Computed values

| Crystal | Symmetry | Case | Method | Result |
|---|---|---|---|---|
| monoclinic C6H10O6 | C2 | - | GW (G₀W₀@HSE06) | calculated min. direct gap 8.660 eV |
| trigonal B4NP2As | P3m1 | pressurized to 7.5 GPa | HSE03+SOC | calculated min. direct gap 0.418 eV |
| trigonal ZnMg2O3 | P-3m1 | - | HSE06 | calculated min. direct gap 4.960 eV |
| CH7N7O4 | Pc | at 4.5 GPa | r2SCAN+D3(BJ) | calculated min. direct gap 2.161 eV |
| triclinic C6H2B2Cl2Se4 | P-1 | pressurized to 2 GPa | HSE06+D3 | calculated min. direct gap 3.795 eV |
| rhombohedral PbZrMg2O6 | R3 | - | PBEsol | calculated min. direct gap 2.390 eV |
| orthorhombic TiLa3O4Cl5 | Pnma | - | DD-r2SCANH+SOC | calculated min. direct gap 5.940 eV |
| CaCdNb4O12 | C2/m | -0.5% uniaxial strain along [010] | HSE06 | calculated min. direct gap 4.912 eV; strain energy per atom 0.216 meV/atom; longitudinal stress in uniaxial tension (+) or compression (−) -0.949 GPa |
| tetragonal IrCaNaH6 | P4/nmm | (001) biaxial strain, ε∥ = +1.6%, ε⊥ = 0 | mBJ | calculated min. direct gap 4.119 eV |
| rhombohedral Ag3Na3Sb2 | R-3m | - | rev-vdW-DF2 | calculated min. direct gap 0.632 eV |
| orthorhombic GeSi5 | C222 | (001) biaxial strain, ε∥ = +3%, ε⊥ = 0 | rSCAN | calculated min. direct gap 0.662 eV |
| rhombohedral SnMgCl6 | R-3 | - | HSE06 | calculated min. direct gap 3.724 eV; Hill shear modulus 18.73 GPa; E_VRH 45.00 GPa; second-order elastic constant C11 42.69 GPa; second-order elastic constant C12 6.48 GPa; second-order elastic constant C13 18.74 GPa |